{"compound": "reaction SiH3N(CH3)2* → SiH2N(CH3)2* + H* on Si-terminated C54-TiSi2(111) precovered with 3.9 (Cp) per nm²", "system": "surface cell area 1.82 nm²", "method": "RPBE//rev-vdW-DF2", "remark": "the layer has a lower arrangement that the search missed; getting through the layer probably has a higher barrier; it binds differently on the clean surface; the clean surface's cell may differ in width", "transition-state energy relative to that on the clean surface, both referenced to the gas phase [eV]": 1.82}
{"compound": "CoSi", "space_group": "P2₁3", "system": "V_Co–S complex", "method": "PBEsol on rescaled r2SCAN geometries", "remark": "not checked against measurements; the small cell strains the interstitial, raising its energy", "log₁₀ c_v for 50% S trapping at 100 °C (c_v in vacancies per host atom)": -46.8, "log₁₀ c_v for 50% S trapping at 400 °C (c_v in vacancies per host atom)": -26.3, "log₁₀ c_v for 50% S trapping at 800 °C (c_v in vacancies per host atom)": -16.7}
{"compound": "Me-amd release from adsorbed SiHN(C(CH₃)(NCH₃))(CH₃) to give adsorbed Me-amd and adsorbed SiH on Ni/Si-terminated NiSi(010) (axes b < a < c)", "system": "Me-amd: N,N'-dimethylacetamidinate", "method": "optB88-vdW//rev-vdW-DF2", "remark": "not checked against measurements", "energy change of the surface reaction, each species adsorbed on its own [eV]": -0.55}
{"compound": "alpha-cristobalite SiO₂ (101) surface carrying 4.9 × 10¹⁴ single silanols/cm²", "system": "band of the torsion of OH bonded to Si (one mode per cell) at the reacting site after the step O-H* + SiPh(OMe)3 → O-SiPh(OMe)2* + MeOH, cell area 1.6 nm²", "method": "PBEsol", "remark": "such values missed their lab check in r2SCAN+rVV10; another conformer than in r2SCAN+rVV10; the product may have lower forms", "harmonic frequency [cm-1]": 897}
{"compound": "MoOCl₃ adsorbed on Mo(110) already carrying 10.7 CO adsorbates per square nanometre", "system": "surface cell area 1.12 nm²", "method": "rev-vdW-DF2", "remark": "an adsorbed state may be short-lived; it may split as it lands", "total net Bader charge summed over the adsorbate atoms [e]": -0.74, "adsorbate-induced work function change [eV]": 0.07, "highest harmonic wavenumber of the adsorbate [cm-1]": 578}
{"compound": "cubic Y₂O₃", "space_group": "Ia-3", "system": "Bi_Y, lowest-energy configuration for each charge state", "method": "HSE06", "remark": "not checked against measurements", "lowest principal value of the force dipole tensor at defect charge q = +2, Fermi level at the top of the valence band (positive when it dilates the crystal) [eV]": -3.3, "elastic dipole tensor, middle principal component, q = +2, E_F at VBM, positive if the defect expands the lattice [eV]": -3.3, "P_1 in the +2 charge state for E_F = E_v (elastic dipole principal values ordered P_1 ≥ P_2 ≥ P_3, positive for dilatation of the crystal) [eV]": -0.6}
{"compound": "Si–N bond cleavage in Si(NH₂)F₂-N(SiH₃)₂ (a silicon nitride cluster model) by OH⁻ with N(CH₃)₄⁺ in aqueous solution", "system": "associative reaction path, 1 M etchant as a preformed complex, 3 added explicit waters", "method": "ωB97M-V/C-PCM//B3LYP-D4", "remark": "this method missed its lab check; ωB97M-V's Si-N barriers are far below those from measured etch rates", "overall free-energy barrier ΔG‡ (25 °C, largest climb from the reactants or any earlier minimum) [kJ/mol]": 76.5, "log10 of the Eyring rate constant per bond (s⁻¹) at 25 °C and 1 M preassociated etchant": -0.6}
{"compound": "formation of [Pt(C₂H₇NO)₂]²⁺ from [Pt(C₂H₇NO)(H₂O)₂]²⁺ and C₂H₇NO with release of 2 H₂O in aqueous solution", "system": "ligand, in any protonation state: ethanolamine", "method": "r2SCAN-D4/SMD//B3LYP-D4 with no outer waters", "remark": "the same calculation in ωB97M-V/SMD missed its lab check; the method's mean absolute error on like measurements is 10.1 log units", "log K for binding at 25 °C": 17.7}
{"compound": "shorted metal-ferroelectric-metal structure of Pca2_1 Hf₀.₅Zr₀.₅O₂(001) with Mo(110) as top and bottom electrodes", "system": "N = 8 cation planes, ordered solid solution, bcc Mo coherently strained to the film, abrupt single-domain slab, P measured from cubic Fm-3m fluorite, one monolayer of W in place of the top electrode's first plane, polarized away from the top interface", "method": "LDA on r2SCAN+rVV10 geometries", "remark": "not checked against measurements", "internal electric field along the film normal (positive along the polarization) [MV/cm]": 0.5}
{"compound": "polar Pca2₁ phase of ZrO₂ with 6.25 cat.% V and N on 3.12% of anion sites", "system": "zero pressure, single Zr₃₀V₂O₆₂N₂ SQS realization, uniform (no nucleation or domain walls) switching via Pbcm with through-plane O displacement past the cations", "method": "HSE06 on r2SCAN+rVV10 geometries", "remark": "not checked against measurements", "energy barrier for polarization reversal [meV per formula unit]": 156.6}
{"compound": "amorphous 5:1:3 indium-gallium-zinc oxide", "system": "O atom (of a hydroxyl; neighbours Zn at 2.15 Å (which has 4 O), In at 2.22 Å (6 O), Zn at 2.33 Å (5 O); H at 0.968 Å; 0.97 Å from the defect) at interstitial H (charge -1; as a hydroxyl; nearest metals Zn at 2.5 Å, Zn at 2.8 Å, In at 2.8 Å, In at 2.8 Å and Zn at 2.8 Å)", "method": "LAK ΔSCF on r2SCAN geometries", "remark": "a learned potential made the glass; it may ionize in a larger cell; metals trap two of the electrons, and in HSE06 such forms are almost never as stable as charge +1; includes a lasting rearrangement of the glass; without the cell's charged background, about 0.2 eV higher per unit of positive charge", "O 1s chemical shift in binding energy, referenced to the average of all O sites in the defect-free film [eV]": 1.32}
{"compound": "monoclinic HfO₂(-111), bare", "system": "reaction InMe2* → InMe* + Me* (further dissociation; following InMe3 → InMe2* + Me*; the grafted In is bonded to two O of the surface), 1.31 nm² supercell", "method": "r2SCAN+rVV10", "ΔZPE of the activation barrier [eV]": -0.03, "zero-point correction to the reaction energy [eV]": -0.02}
{"compound": "gas-phase dissociation Co(vtms)(CO)(NO) → Co(CO)(NO) + SiMe3(vinyl)", "system": "vtms: vinyltrimethylsilane", "method": "ωB97M-V//ωB97X-D3(BJ)", "remark": "not checked against measurements; spin-contaminated", "ΔE_diss(0 K) [eV]": 1.45}
{"compound": "single titanium adatom at an A-type step, with its square microfacet, on Re(0001)", "method": "r2SCAN+rVV10", "remark": "this method missed its lab check on metal adatoms", "energy change on adsorbing a free atom at the step's foot (negative if bound) [eV]": -6.109}
{"compound": "monoclinic ZrO₂", "space_group": "P2₁/c", "system": "Cl_O-Ta_Zr, charge -1, spin 1/2, on the O site with 3 Zr at a mean 2.09 Å, about C1 symmetry, nucleus: Zr with 6 O at 2.03 to 2.26 Å and 1 Cl at 2.60 Å, 3.64 Å from the atom with the most spin", "method": "DD-PBE0 on HSE06 geometries", "remark": "hardly checked against measurements for such a metal; this charge is never the stable one; the isotropic part lacks core polarization", "axial hyperfine parameter b of ⁹¹Zr (defined by A∥ = a + 2b) [MHz]": -0.93}
{"compound": "the gas-phase dissociative electron attachment e⁻ + SbCl2(NEtMe) → SbCl2⁻ + NEtMe", "method": "B2GP-PLYP-D3(BJ)//ωB97X-D3(BJ)", "remark": "not checked against measurements; a ground state's spin is unsure", "thermodynamic threshold (T = 0 K) [eV]": 0.61}